Simulation summary

According to HSE06 ΔSCF on r2SCAN+rVV10 geometries, an O atom (in HO2; bonded to O, and to Ga of the surface) of reacted H2O2 (split into HO2 (on Ga) and H (on N)) on bare, unpassivated (10-10) GaN (adsorption density 1.01 nm⁻²) (remark: its lab check passed, but had no case like this; other products may be lower; less sure, as electrons probably drifted into a level that the hole pulls down) has a BE(O 1s) relative to E_vac of the surface prior to adsorption (single-line experimental calibration) of 536.90 eV.

At the r2SCAN ΔSCF on r2SCAN+rVV10 geometries level, a surface O atom (bonded to 2 Zr, and to Hf of the adsorbate; 0.3 Å below the adsorbate-free surface's top heavy atom) beside the adsorbed product of the step O-Hf(NEtMe)3* + H2O → O-Hf(NEtMe)2(OH)* + HNEtMe (earlier: Hf(NEtMe)4 binds at O-H and loses NEtMe as HNEtMe) on OH-terminated m-ZrO2(001) (7.5 bridging OH nm⁻²) (adsorption density 0.93 nm⁻²) (remark: its lab check passed, but had no case like this; the product may have lower forms) shows a BE(O 1s) relative to E_vac of the surface prior to adsorption (single-line experimental calibration) of 535.07 eV, a XPS chemical shift of O 1s from the substrate component of 0.05 eV, a ΔBE_initial(O 1s) vs. substrate peak of -0.08 eV and a relaxation contribution to the O 1s chemical shift with respect to the substrate peak of 0.13 eV.

According to PBEsol ΔSCF on r2SCAN+rVV10 geometries, an O atom (bonded to C, and to Al of the surface; accepting an H bond from O) of intact adsorbed acetic acid on hydroxylated α-Al2O3(1-102) substrate with 4.1 × 10¹⁴ terminal and 4.1 × 10¹⁴ bridging OH groups per cm² (adsorption density 0.82 nm⁻²) (remark: a bond of the surface opens) has a BE(O 1s) relative to E_vac of the surface prior to adsorption (single-line experimental calibration) of 536.50 eV and a XPS chemical shift of O 1s from the substrate component of 0.63 eV.

At the HSE06 ΔSCF on r2SCAN+rVV10 geometries level, a surface O atom (bonded to H and Hf, and to Zn of the adsorbate; 0.2 Å above the adsorbate-free surface's top heavy atom) beside the adsorbed product of the step O-ZnEt* + H2O → O-Zn(OH)* + C2H6 (earlier: ZnEt2 binds at O-H and loses Et as C2H6) on hydroxylated (-111) surface of monoclinic HfO2 with 2.3 terminal and 2.3 bridging OH groups per nm² (adsorption density 0.76 nm⁻²) (remark: its lab check passed, but had no case like this; the product may have lower forms) shows a BE(O 1s) relative to E_vac of the surface prior to adsorption (single-line experimental calibration) of 537.42 eV and a XPS chemical shift of O 1s from the substrate component of 2.23 eV.

According to HSE06 ΔSCF on r2SCAN+rVV10 geometries, a surface O atom (bonded to H and Si, and to Mn of the adsorbate; 0.1 Å above the adsorbate-free surface's top heavy atom) beside the adsorbed product of the step O-H* + MnCp2 → O-Mn(C5H5)* + CpH on α-cristobalite SiO2(101) with 4.9 single silanols per nm² (coverage 0.61 per nm²) (remark: its lab check passed, but had no case like this; the product may have lower forms) has a BE(O 1s) relative to E_vac of the surface prior to adsorption (single-line experimental calibration) of 539.24 eV and a XPS chemical shift of O 1s from the substrate component of 1.29 eV.

At the PBEsol ΔSCF on r2SCAN+rVV10 geometries level, an O atom (bonded to H and O; donating an H bond to O) of intact adsorbed H2O2 on bare TiO2 anatase (101) surface (adsorption density 0.86 nm⁻²) (remark: less sure, as electrons probably drifted into a level that the hole pulls down) shows a BE(O 1s) relative to E_vac of the surface prior to adsorption (single-line experimental calibration) of 538.92 eV and a XPS chemical shift of O 1s from the substrate component of 3.25 eV.

According to HSE06 ΔSCF on r2SCAN+rVV10 geometries, a surface O atom (bonded to 2 Zn, and to In of the adsorbate; 0.2 Å above the adsorbate-free surface's top heavy atom) beside the adsorbed product of the step O-InEt2* + H2O → O-InEt(OH)* + C2H6 (earlier: InEt3 binds at O-H and loses Et as C2H6) on hydroxylated (0001) surface of wurtzite ZnO with 5.6 bridging OH groups per nm² (adsorption density 0.92 nm⁻²) (remark: its lab check passed, but had no case like this; the slab has an unscreened polarization field; the slab's own field lowers the top's lines by roughly 0.2 eV against the substrate's; the product may have lower forms) has a BE(O 1s) relative to E_vac of the surface prior to adsorption (single-line experimental calibration) of 532.32 eV and a XPS chemical shift of O 1s from the substrate component of -0.80 eV.

At the PBEsol ΔSCF on r2SCAN+rVV10 geometries level, a surface O atom (bonded to 2 Ta, and to Hf of the adsorbate; 1.7 Å below the adsorbate-free surface's top heavy atom) beside the adsorbed product of the step O-Hf(NEtMe)3* + H2O → O-Hf(NEtMe)2(OH)* + HNEtMe (earlier: Hf(NEtMe)4 binds at O-H and loses NEtMe as HNEtMe) on amorphous Ta2O5 with 4.7 OH per nm² (coverage 0.79 per nm²) (remark: its lab check passed, but had no case like this; one small patch, and a learned potential made the glass; the surface is metastable, as it has a lower form; the product may have lower forms) shows a BE(O 1s) relative to E_vac of the surface prior to adsorption (single-line experimental calibration) of 535.20 eV and a XPS chemical shift of O 1s from the substrate component of -0.14 eV.

At the PBEsol ΔSCF on r2SCAN+rVV10 geometries level, an O atom (bonded to C, and to W of the surface) of intact adsorbed RuCpEt(CO)2 on W(110) (clean surface) (adsorption density 0.88 nm⁻²) (remark: its lab check passed, but had no case like this) shows a BE(O 1s) relative to the Fermi edge with single-line experimental calibration of 531.07 eV.

According to HSE06 ΔSCF on r2SCAN+rVV10 geometries, an O atom (in C2H6InO; bonded to C and In; accepting an H bond from O) of the adsorbed product of the step O-InMe2* + H2O2 → O-InMe(OMe)* + H2O (earlier: InMe3 binds at O-H and loses Me as CH4) on hydroxylated bixbyite In2O3(111), with 3.4 bridging OH per nm² (coverage 0.56 per nm²) (remark: its lab check passed, but had no case like this; the product may have lower forms) has a BE(O 1s) relative to E_vac of the surface prior to adsorption (single-line experimental calibration) of 535.32 eV and a XPS chemical shift of O 1s from the substrate component of 1.49 eV.

At the r2SCAN ΔSCF on r2SCAN+rVV10 geometries level, a surface O atom (bonded to Y, and to Ti of the adsorbate; 0.8 Å above the adsorbate-free surface's top heavy atom) beside the adsorbed product of the step O-H* + TiCl4 → O-TiCl3* + HCl on hydroxylated bixbyite Y2O3(111), with 3.1 bridging OH per nm² (coverage 0.52 per nm²) (remark: its lab check passed, but had no case like this; the product may have lower forms) shows a BE(O 1s) relative to E_vac of the surface prior to adsorption (single-line experimental calibration) of 533.78 eV, a XPS chemical shift of O 1s from the substrate component of 0.89 eV, a ΔBE_initial(O 1s) vs. substrate peak of 0.82 eV and a relaxation contribution to the O 1s chemical shift with respect to the substrate peak of 0.07 eV.

At the PBEsol ΔSCF on r2SCAN geometries level, an added O atom (bonded to 6 Ti at 2.15 to 2.27 Å; 4.2 Å into the electrode from the electrode's outer plane) at O on N's site (4.2 Å into the electrode from the electrode's outer plane) in a stack of amorphous SiO2 film with TiN(001) top and bottom electrodes and 1.7 × 10¹⁴ cm⁻² of extra oxygen (remark: atoms' shifts narrowly missed their lab check; one small model of the interface) shows an O 1s CEBE (zero at E_F, scale calibrated to one measured line) of 531.60 eV.